bixbyite indium oxide (Ia-3), Tc_In defect, charge +1, spin 3/2, on the In site with 6 O at a mean 2.18 Å, about S6 symmetry, nucleus: Tc with 6 O at 2.04 Å, part of the defect and with the most spin
functional: PBEsol on HSE06 geometries
remark: not checked against measurements
quadrupole coupling eQVzz/h of ⁹⁹Tc: -17.5 MHz

the reaction SiH3Cl* → SiH3* + Cl* on Si-terminated tetragonal MoSi2(112) precovered with 4.0 N(CH3)2 per nm², 1.24 nm² cell
functional: harmonic transition-state theory on optB88-vdW//rev-vdW-DF2
remark: the same calculation in rev-vdW-DF2 missed its lab check on clean surfaces' barriers; the barrier may be too low, as DFT didn't follow the whole path
log10 of the forward rate constant in s⁻¹ (200 °C): -3.1
log10 of the forward rate constant in s⁻¹ (300 °C): -0.5
log10 of the forward rate constant in s⁻¹ (400 °C): 1.4
log10 of the reaction probability per collision from the gas (300 °C, if the layer doesn't block it): -12.4

non-crystalline In-Zn oxide of metal composition In:Zn = 1:2, O atom (bonded to 2 In and 2 Zn; 3.48 Å from the defect) at interstitial H (charge +1; as a hydroxyl; nearest metals Zn at 2.3 Å, Zn at 2.4 Å, Zn at 2.5 Å, In at 2.6 Å and Zn at 2.7 Å)
functional: r²SCAN
remark: not checked against measurements; a learned potential made the glass; includes a lasting rearrangement of the glass; without the cell's charged background, about 0.2 eV higher per unit of positive charge; with the core hole its sign may differ
initial-state O 1s binding-energy shift (relative to its element's mean in the defect-free film): 0.05 eV
initial-state O 1s binding-energy shift (relative to the same atom without the defect): -0.35 eV

cubic tantalum (Im-3m), randomly placed Ge atoms on Ta sites, concentration of 12.0 per 100 host sites
functional: PBEsol
density of states at the Fermi level: 0.94 states/(eV atom)

Si–O bond cleavage in Si(OSiH3)F2-OSiH3 (a cluster model of SiO2) by HF in aqueous solution, associative attack at 1 molar etchant, with 2 more water molecules included explicitly
functional: ωB97M-V/C-PCM//B3LYP-D4
remark: this method missed its lab check; the change with temperature is unreliable
log10 of the Eyring rate per bond in s⁻¹ (80 °C, 1 mol/L of etchant): 3.3

amorphous La2Si2O7, reaction Si-O + HF → Si-F + H-O of one molecule with one Si-O bond, lowest found in a search over such bonds
functional: r2SCAN+rVV10
remark: barely checked against measurements; a learned potential made the glass; probably about 0.2 eV too low, to judge by coupled cluster on molecules; the search is unsure in glasses with a metal; the molecule may have easier ways to react; the attacked bond doesn't fully break
transition-state energy (relative to the free gas and the empty glass): -0.63 eV

reaction Al(CH3CH(CH2)CH3)3* → Al(CH3CH(CH2)CH3)2* + CH3CH(CH2)CH3* on Al-terminated RuAl(100) precovered with 1.9 acac per nm², 1.61 nm² cell, acac: acetylacetonate
functional: RPBE//rev-vdW-DF2
remark: the barrier may be too high, as the path starts above the reactants' lowest state; any barrier to entering the layer is left out; only an estimate, as no saddle converged
energy of the transition state relative to the gas-phase reactant: 2.60 eV

protolytic elimination of HCl from RhClI2 + HI to form RhI3 in the gas phase
functional: ωB97X-D3(BJ)
remark: a ground state's spin is unsure
activation entropy at 298 K and 1 bar (from separated reactants, singlet path): -153.6 J/(mol K)
zero-point contribution to the activation enthalpy (from separated reactants, singlet path): 1.3 kJ/mol

C diffusion along the coincidence interface of Cu(111) with β-Si3N4(0001), matched at 9:1 surface cells, rotated by 0°, Si3N4 strained by -0.3% and -0.3%
functional: r²SCAN
remark: this method missed its lab check; an idealized interface
energy of the substitutional C above the most stable state of C there: 0.65 eV
energy of the interstitial C above the most stable state of C there: 0.00 eV

diamond-cubic Ge (Fd-3m), Al on Ge's site next to interstitial F, at the measured lattice, charge 0, C1 but nearly Cs symmetry, local vibrational mode: the 4th highest of 4
functional: r²SCAN
remark: the cell may be too small
harmonic wavenumber: 363 cm-1

single Zr adatom on bare CoSi2(111), ending in a Si-Co-Si trilayer
functional: transition-state theory on r2SCAN+rVV10
remark: this method missed its lab check on barriers
rate per path of hopping in the easiest direction (25 °C): 5.7e-16 s⁻¹
rate per path of hopping in the easiest direction (100 °C): 2.4e-10 s⁻¹
rate per path of hopping in the easiest direction (250 °C): 0.00060 s⁻¹
rate per path of hopping in the easiest direction (400 °C): 2.1 s⁻¹

amorphous InGaZnO_x (In/Ga/Zn molar ratio 2/1/3), Ga atom (bonded to 4 O; to 5 O without the defect; 2.39 Å from the defect) at an O vacancy holding one H (charge -1; as H on metal; the missing O was bonded to 2 In, 1 Ga and 1 Zn; nearest metals In at 1.8 Å, In at 2.2 Å, Ga at 2.4 Å, Zn at 2.8 Å and Zn at 3.4 Å)
functional: LAK on r2SCAN geometries
remark: such values missed their lab check; a learned potential made the glass; it may ionize in a larger cell; metals trap two of the electrons, and in HSE06 such forms are almost never as stable as charge +1; includes a lasting rearrangement of the glass
quadrupole coupling C_Q of ⁷¹Ga: 24.5 MHz

non-crystalline In-Zn oxide of metal composition In:Zn = 2:1, In atom (bonded to 6 O; 3.75 Å from the defect) at an O vacancy holding one H (charge +1; as H on metal; the missing O was bonded to 2 In and 1 Zn; nearest metals Zn at 1.8 Å, In at 2.1 Å, In at 2.6 Å, In at 3.7 Å and Zn at 3.8 Å)
functional: r²SCAN
remark: not checked against measurements; a learned potential made the glass; includes a lasting rearrangement of the glass; without the cell's charged background, about 0.2 eV higher per unit of positive charge; with the core hole its sign may differ
initial-state In 1s binding-energy shift (relative to its element's mean in the defect-free film): 0.24 eV
initial-state In 1s binding-energy shift (relative to the same atom without the defect): 0.01 eV

gas-phase oxidative addition NbHCp2 + SiH2Cl2 → NbH(SiH2Cl)Cp2Cl
functional: ωB97M-V//ωB97X-D3(BJ)
remark: this method missed its lab check on transition metals' reaction enthalpies; an atom bridges the metal and another atom in the product
reaction enthalpy at 298 K: -121.7 kJ/mol
Gibbs energy of reaction at 100 °C and 1 bar: -44.2 kJ/mol
Gibbs energy of reaction at 200 °C and 1 bar: -23.4 kJ/mol
Gibbs energy of reaction at 300 °C and 1 bar: -2.6 kJ/mol
Gibbs energy of reaction at 400 °C and 1 bar: 18.0 kJ/mol

substitutional Ga on the Si site near the a-SiO2/a-InGaZnO4 interface, model 2, z = 1.6 Å into a-SiO2 (z = 0 at interface 1), bonding neighbors: 4 O
functional: HSE06
remark: one site in one model
net spin moment (charge state -1): 0.00 μB
length of the Ga atom's shortest bond, to O (charge state -1): 1.783 Å
intrinsic atomic orbital (IAO) charge of the Ga atom (charge state -1): 1.22 e

m-ZrO2 (space group P21/c) with substitutional Al at 6.25% of cation sites and H at 3.12% of anion sites, zero stress, one Zr30Al2O62H2 special quasirandom structure (SQS)
functional: HSE06
mean static permittivity (at fixed strain): 18.8
lowest principal static permittivity (at fixed strain): 16.0
middle principal static permittivity (at fixed strain): 19.2
highest principal static permittivity (at fixed strain): 21.1

ZnSe (space group F-43m) doped with Na to 1.4×10²¹ cm⁻³ (6.25% substitution of Zn), regularly spaced neutral dopants, constrained to the pristine r2SCAN cell, no SO coupling
functional: LAK on r2SCAN geometries
remark: not checked against measurements
dopant scattering potential for holes (rms matrix element times cell volume, between states 0.78 Å⁻¹ apart and 0.21 eV from the band edge): 51 eV Å³

P21/c HfO2 with 3.12% of the cations replaced by Si and 3.12% by Ce, zero stress, one Hf30SiCeO64 special quasirandom structure (SQS)
functional: r2SCAN+rVV10
remark: not checked against measurements
Hill bulk modulus: 207 GPa
Hill shear modulus: 91 GPa

H-decorated V_S near the interface of h-BN on 1L MoS2, located in the single layer of MoS2, 1.5 Å off interface #1
functional: TASK
remark: one site in one model; includes a wider rearrangement of the stack; the same calculation in HSE06 missed its lab check
transition level above valence band of monolayer MoS2 (+1/0): 0.59 eV
transition level above valence band of monolayer MoS2 (0/-1): 1.28 eV

h-boron nitride, Si_B-C_B, at the measured lattice, charge +1, spin 1/2, about C1 symmetry, nucleus: N with 2 B at 1.43 to 1.44 Å and 1 Si at 1.68 Å, 1.68 Å from the atom with the most spin
functional: PBEsol on HSE06 geometries
isotropic ¹⁴N hyperfine coupling a: 16.4 MHz
axial ¹⁴N hyperfine coupling b (A∥ = a + 2b): 3.59 MHz
quadrupole coupling eQVzz/h of ¹⁴N: -1.24 MHz
net spin on the atom (in its Voronoi cell): 0.067 electrons

gaseous MgI, name: magnesium monoiodide
functional: binary-encounter-Bethe (BEB) theory on G0W0 levels//ωB97X-D3(BJ)
remark: not checked against measurements
total electron-impact ionization cross section at 50 eV: 9.80 Å²
total electron-impact ionization cross section at 70 eV: 9.20 Å²
total electron-impact ionization cross section at 100 eV: 8.10 Å²
total electron-impact ionization cross section at 200 eV: 5.60 Å²
total electron-impact ionization cross section at 500 eV: 2.96 Å²
total electron-impact ionization cross section at 1000 eV: 1.72 Å²

quartz-type germanium dioxide, Si_Ge-Si_Ge, net charge 0 e
functional: r²SCAN
remark: such values missed their lab check
initial-state O 1s binding-energy shift from the perfect crystal (one atom 3.0 Å from the defect's centre): -0.09 eV
initial-state Ge 2p binding-energy shift from the perfect crystal (mean over 2 atoms 3.5 Å from the defect's centre): 0.00 eV
initial-state Ge 2p binding-energy shift from the perfect crystal (mean over 2 atoms 3.8 Å from the defect's centre): 0.01 eV
initial-state Ge 2p binding-energy shift from the perfect crystal (one atom 4.1 Å from the defect's centre): 0.03 eV
initial-state Ge 2p binding-energy shift from the perfect crystal (one atom 4.5 Å from the defect's centre): 0.02 eV

fcc Cu Σ5 (001) twist grain boundary containing Sc, one solute per 0.64 nm² of boundary area
functional: RPBE
remark: only its sign in r2SCAN was checked against measurements; may depend strongly on the coverage
Rice-Wang change in the work of separation per solute atom (negative if embrittling) (solute at its most stable site on either fracture surface): 0.28 eV

a free-standing (110) film of 6 cation layers cut from tetragonal (P42/nmc) ZrO2, indexed on a 3.6 × 3.6 × 5.2 Å cell, with 3 H2O taken up on each face per 26 Å² cell
functional: r2SCAN+rVV10
remark: not checked against measurements; the bare film is only metastable; some molecules are loosely bound and turn easily; sensitive to the arrangement of H
change in ionisation energy from the bare film (from the bulk band edge, mean of both faces): -1.91 eV